Simulation summary

Calculations on a 5-layer stack of WSe2 in AbA CaC AbA BaB AbA stacking (stacking order: bottom → top, anions: uppercase) with r2SCAN+rVV10 (remark: not checked against measurements) yield an E_CBM(0.53 Γ→K) − E_vac (top side) of -3.845 eV, a wavefunction weight on layer 1 from the bottom at the conduction band edge E_c of 7 %, a wavefunction weight on layer 2 from the bottom at the conduction band edge E_c of 26 %, a wavefunction weight on layer 3 from the bottom at the conduction band edge E_c of 31 %, a wavefunction weight on layer 4 from the bottom at the conduction band edge E_c of 27 % and a wavefunction weight on layer 5 from the bottom at the conduction band edge E_c of 10 %.

With rev-vdW-DF2 with spin-orbit coupling, we obtain for a 5-layer stack of MoS2 in AbA CaC AbA BcB CaC stacking (stacking order: bottom → top, anions: uppercase) (remark: not checked against measurements) an E_CBM(0.56 Γ→K) − E_vac (top side) of -4.732 eV, a wavefunction weight on layer 1 from the bottom at the conduction band edge E_c of 14 %, a wavefunction weight on layer 2 from the bottom at the conduction band edge E_c of 44 %, a wavefunction weight on layer 3 from the bottom at the conduction band edge E_c of 30 %, a wavefunction weight on layer 4 from the bottom at the conduction band edge E_c of 10 % and a wavefunction weight on layer 5 from the bottom at the conduction band edge E_c of 2 %.

With HSE06 on r2SCAN+rVV10 geometries, we obtain for a 5-layer stack of WS2 in AbA BcB CaC BcB CbC stacking (stacking order: bottom → top, anions: uppercase) (remark: not checked against measurements) a conduction band minimum at K relative to the top vacuum level of -3.848 eV, a wavefunction weight on layer 1 from the bottom at the conduction band edge E_c of 100 %, a wavefunction weight on layer 2 from the bottom at the conduction band edge E_c of 0.00 %, a wavefunction weight on layer 3 from the bottom at the conduction band edge E_c of 0.00 %, a wavefunction weight on layer 4 from the bottom at the conduction band edge E_c of 0.00 % and a wavefunction weight on layer 5 from the bottom at the conduction band edge E_c of 0.00 %.

With HSE06 on r2SCAN+rVV10 geometries, we obtain for parallel-stacked bilayer BN (Ab Bc registry) (-2% equibiaxial strain, bottom-up stacking notation, uppercase anions) (remark: not checked against measurements; the conduction edge is a shallow state that may depend on the vacuum's width) a CBM at Γ vs. vacuum (top surface) of -0.744 eV, a wavefunction weight on layer 1 from the bottom at the conduction band edge E_c of 44 % and a wavefunction weight on layer 2 from the bottom at the conduction band edge E_c of 56 %.